At the r²SCAN+rVV10 level, the reaction Si-O + NH3 → Si-NH2 + H-O of one molecule with one Si-O bond in amorphous-phase TiSi2O6 (a single Si–O bond of 1.66 Å picked for a low-lying TS, where the attacked Si has 4 O neighbours and the leaving O has 1 Si and 1 Ti, inclined at 142° to the bond, with the molecule nearby before it reacts) (remark: a learned potential made the glass; other bonds change too) shows a separation between the Si under attack and the departing O of 1.88 Å, a distance between the attacked Si and the N of the molecule of 1.88 Å, a N–H distance (N from the molecule, H the transferred atom) of 1.03 Å and a distance between the leaving-group oxygen and the transferring hydrogen of 2.07 Å.
At the r²SCAN+rVV10 level, the reaction Si-O + H2 → Si-H + H-O of one molecule with one Si-O bond in amorphous SiO2 of ordinary density, built by bond switching (at one 1.64 Å bond picked for a low product, with the attacked Si bonded to 4 O, and the leaving O to 2 Si at an angle of 143° to the bond, in the product) (remark: the glass is a bond-switching model) shows a separation between the Si under attack and the departing O of 3.34 Å, an interatomic distance from the attacked Si center to the attacking H of the reacting molecule of 1.47 Å, a distance between the molecule's attacking and transferred hydrogen atoms of 1.92 Å and a distance between the leaving-group oxygen and the transferring hydrogen of 0.96 Å.
At the r²SCAN+rVV10 level, the reaction Si-O + H2S → Si-SH + H-O of one molecule with one Si-O bond in amorphous-phase HfSiO4 (product, typical Si–O bond of 1.65 Å, attacked Si: 4 O, leaving O: 1 Si, 2 Hf at 95°, 127° to the bond) (remark: a learned potential made the glass; other bonds change too; the molecule splits at another bond first) shows a separation between the Si under attack and the departing O of 3.07 Å, a distance between the attacked Si and the S of the molecule of 2.18 Å, a S–H distance (S from the molecule, H the transferred atom) of 2.10 Å and a distance between the leaving-group oxygen and the transferring hydrogen of 0.98 Å.
According to r²SCAN+rVV10, the reaction Si-O + HBr → Si-Br + H-O of one molecule with one Si-O bond in fluorinated silica glass (SiOF) at 7 at.% F (simulated as Si36F8O68) (at one 1.62 Å bond picked for a low transition state, with the attacked Si bonded to 1 F and 3 O, and the leaving O to 2 Si at an angle of 133° to the bond, at the transition state) (remark: the glass is a bond-switching model) has a separation between the Si under attack and the departing O of 1.84 Å, a distance between the attacked Si and the Br of the molecule of 2.57 Å, a Br–H distance (Br from the molecule, H the transferred atom) of 2.05 Å and a distance between the leaving-group oxygen and the transferring hydrogen of 1.02 Å.
According to r²SCAN+rVV10, the reaction Si-O + H2S → Si-SH + H-O of one molecule with one Si-O bond in amorphous SiO2 with one OH group to six Si (modelled as Si36O75H6) (at one 1.61 Å bond picked for a low transition state, with the attacked Si bonded to 4 O, and the leaving O to 2 Si at an angle of 140° to the bond, at the transition state) (remark: the glass is a bond-switching model; the highest of 2 saddles) has a separation between the Si under attack and the departing O of 2.21 Å, a distance between the attacked Si and the S of the molecule of 2.21 Å, a S–H distance (S from the molecule, H the transferred atom) of 2.35 Å and a distance between the leaving-group oxygen and the transferring hydrogen of 0.98 Å.
At the r²SCAN+rVV10 level, the reaction Si-O + HCl → Si-Cl + H-O of one molecule with one Si-O bond in amorphous-phase La2Si2O7 (representative Si–O bond of 1.69 Å, attacked Si 4-coordinated by O, leaving O bonded to 2 Si and 1 La at 90° and 135° to the bond, reactant complex with the molecule alongside) (remark: a learned potential made the glass; other bonds change too) shows a separation between the Si under attack and the departing O of 1.67 Å, a distance between the attacked Si and the Cl of the molecule of 3.09 Å, a Cl–H distance (Cl from the molecule, H the transferred atom) of 1.34 Å and a distance between the leaving-group oxygen and the transferring hydrogen of 1.56 Å.
According to r²SCAN+rVV10, the reaction Si-O + HBr → Si-Br + H-O of one molecule with one Si-O bond in amorphous SiOₓ with x = 1.75 (modelled as Si40O70) (at one 1.65 Å bond picked for a low transition state, with the attacked Si bonded to 3 O and 1 Si, and the leaving O to 2 Si at an angle of 135° to the bond, at the transition state) (remark: the glass is a bond-switching model) has a separation between the Si under attack and the departing O of 2.19 Å, a distance between the attacked Si and the Br of the molecule of 2.48 Å, a Br–H distance (Br from the molecule, H the transferred atom) of 2.23 Å and a distance between the leaving-group oxygen and the transferring hydrogen of 0.98 Å.
At the r²SCAN+rVV10 level, the reaction Si-O + H2S → Si-SH + H-O of one molecule with one Si-O bond in porous organosilicate glass (SiCOH) with two methyl groups to three Si (modelled as Si27C18O45H54) (at one 1.63 Å bond picked for a low product, with the attacked Si bonded to 3 O and 1 C, and the leaving O to 2 Si at an angle of 151° to the bond, in the product) (remark: the glass is a bond-switching model) shows a separation between the Si under attack and the departing O of 4.33 Å, a distance between the attacked Si and the S of the molecule of 2.16 Å, a S–H distance (S from the molecule, H the transferred atom) of 2.34 Å and a distance between the leaving-group oxygen and the transferring hydrogen of 0.97 Å.